V8Co (I4/mmm), (110) facet, 18.5 Å thick film; r2SCAN; density of states within about 0.2 eV of the Fermi level: 1.100 states/eV per atom
Pt3S2Se2Te2 (Cm), (010) facet, 7.7 Å thick film; PBEsol; density of states within about 0.2 eV of the Fermi level: 0.410 states/eV per atom